First-principles data

PdIn2 (No. 140), (100) plane strained biaxially by -0.8%; PBEsol; mean atomic volume: 19.9 Å3/atom